Calculated properties

When the reaction O-[C3H9Si]* + SiH2I2 → O-SiH2I* + [C3H9Si]I at a full inhibitor layer of (dimethylamino)trimethylsilane (bound by SiMe3(NMe2) + H* → SiC3H9* + C2H7N; 2.8 per nm²) on amorphous SiO2 with 4.1 OH per nm² (1.45 nm² cell, gas at 10 Pa) is calculated with transition-state theory on HSE06-D3(BJ)//r2SCAN+rVV10 (remark: not checked against measurements; one patch of a glass that a learned potential made; the slab has a lower form; with estimated vibrations), the log10(k/s⁻¹) from the adsorbed state at 400 °C is -5.3.
We ran rev-vdW-DF2//r2SCAN+rVV10 on the reaction N-H* + HfCl4 → N-HfCl3* + HCl at a full inhibitor layer of butanethiol (bound by BuSH + NH2* → C4H9S* + NH3; 3.8 per nm²), less one molecule per cell, on aminated (001) facet of monoclinic HfO2 with bridge sites occupied by NH2 at 3.8 groups/nm² and OH at 3.8 groups/nm² (1.06 nm² cell) (remark: not checked against measurements; an unconfirmed saddle; the slab has a lower form) and found that its transition-state energy referenced to the reactants at infinite separation is 0.37 eV, its activation energy from the adsorbed state is 2.11 eV and its E_TS(inhibited) − E_TS(uninhibited), each at its best site is 0.87 eV.